Computed values

With LDA, we obtain for Fe3CuNi2Ge2 (iron copper nickel germanide) (space group Fmmm, No. 69) a magnetization M of 0.68 Bohr magnetons per atom.
With GGA-PBEsol, we obtain for CoNiCu10 (space group C2/m) a magnetization M of 0.11 Bohr magnetons per atom.
Calculations on VRhSb (vanadium rhodium antimonide) (space group F-43m, No. 216) (at a pressure of 5 GPa) with TM yield a magnetization M of 0.33 Bohr magnetons per atom.
Calculations on Mg4VO5 (space group I4/m) with TASK (remark: not the ground state) yield a magnetization M of 0.30 Bohr magnetons per atom.
With LDA, we obtain for intermetallic ScTiFe2Re2 (space group Imm2, No. 44) a magnetization M of 0.46 Bohr magnetons per atom.
With GGA-PBEsol, we obtain for FeAsSiO (space group P4mm, No. 99) (remark: not the ground state) a magnetization M of 0.00 Bohr magnetons per atom.
With HISS, we obtain for BaEu3Zn2 (space group P4mm) a magnetization M of 3.78 Bohr magnetons per atom.
With v2-sregTM, we obtain for ordered Co5Si0.5Ge0.5 (space group C2/m, No. 12) a magnetization M of 1.24 Bohr magnetons per atom.